Computed values

LAK + Landauer transport run on Mo at the Σ7 (21-30) symmetric tilt boundary about [0001] in hcp Ru, on Ru sites, solute coverage 1.64 atoms/nm² (remark: the same calculation in r2SCAN missed its lab check on pure metals' clean boundaries; may not be converged) finished: solute-induced increase in specific grain boundary resistance = 0.037 fΩ m², areal resistance = 0.616 fΩ m², mean electron reflection probability = 47.5 %, ballistic Landauer conductance per unit area = 0.7714 ×10¹⁵ S/m²
CCSD(T)//ωB97X-D3(BJ) run on capture of a free electron by vapor-phase Re(OH)₃ with dissociation to Re(OH)₂⁻ + OH (remark: not checked against measurements) finished: 0 K thermochemical threshold energy = 2.99 eV
harmonic transition-state theory on optB88-vdW//rev-vdW-DF2 run on Ti(CH₃)Cl₂* dissociation to TiCl₂* and CH₃* on the silicon-terminated (021) surface of C49-phase TiSi₂ (a < c < b setting) (remark: the same calculation in rev-vdW-DF2 missed its lab check on barriers; the surface itself rearranges) finished: log10 kf(200 °C) in s⁻¹ = 10.8, log10 kf(300 °C) in s⁻¹ = 11.2, log10 kf(400 °C) in s⁻¹ = 11.5
ωB97M-V/SMD//B3LYP-D4 run on the second transition state in the aqueous oxidation of the Si-H bond of Si(OSiH3)3-H (a cluster model of silicon's native oxide) by H2O2 with H3O⁺, 3 further explicit waters, etchant at 1 mol/L, its parts already together, multistep oxidation; at this point: H-O forms, Si-H breaks, O-O breaks and 2 H transfers finished: WBI(Si–H_leaving) = 0.59, IAO-derived charge of the silicon center = 1.68 e, IAO atomic charge on the departing H atom = -0.22 e